According to r2SCAN+rVV10, one H atom on freestanding graphene with a di-vacancy (permeation TS) has an ω_max of the guest (harmonic, fixed sheet) of 2940 1/cm, a wavenumber of the guest's 2nd highest vibration in the harmonic approximation (sheet immobilised) of 1141 1/cm and a 3rd highest harmonic wavenumber of the guest with the sheet frozen of 778 1/cm.
At the HISS + one-dimensional multiphonon theory with HSE06 coupling level, a Cl–As defect pair (Cl_i–As_Si) in Si (total spin moment of 1 μB in the +1 charge state and 0 μB in the 0 charge state, with a metastable structure in the +1 charge state) (remark: it has rearranged away from the named sites; one charge is never the lowest (negative U); such values missed their lab check badly, and real capture can be far faster) shows a direct multiphonon hole capture cross-section at 300 K, charge state 0 of 1.1e-14 cm².
At the HSE06+rVV10 on r2SCAN+rVV10 geometries level, one Cr atom on free-standing pristine monolayer 1H-WSe2, at 6% biaxial tension (adatom at its adsorption site, supercell with 81 sheet atoms) (remark: the spin state depends on the k-mesh) shows a HOMO energy relative to the vacuum level on the atom's side of -4.50 eV and a bottom empty electronic level, measured from the vacuum level on the side where the atom sits of -4.19 eV.
According to LC-ωPBE-D3(BJ)/SMD//B3LYP-D4, the aqueous-phase oxidation of Cd(OH)(H2O)2-SH (a model cluster for CdS) with Br2 at the Cd-S bond (multistep oxidation in 1 M etchant with 3 extra explicit solvent waters) (remark: this method missed its lab check; includes the metal's uptake of water; the metal may hold too few waters) has a reactant-complex free energy at 25 °C, referenced to the free reactants of 6.4 kJ mol⁻¹, a ΔG_INT1 vs. separate reactants (bond unbroken, no new ligand other than H2O on the metal, 25 °C) of -30.3 kJ mol⁻¹, a ΔG‡ of TS2 for Br–Br scission with 2 H transfers at 25 °C, measured from the separated reactants of -29.9 kJ mol⁻¹, a ΔG(Int2) relative to separated reactants at 25 °C, with intact bond and no new group except water on the metal following oxidant splitting of -152.3 kJ mol⁻¹, a ΔG(TS3, Cd–Br formation) vs. separated reactants at 25 °C of -139.3 kJ mol⁻¹ and a Gibbs energy of the third intermediate relative to the separated reactants (with the bond whole and a new group other than water on the metal after the oxidant has split, 25 °C) of -169.2 kJ/mol.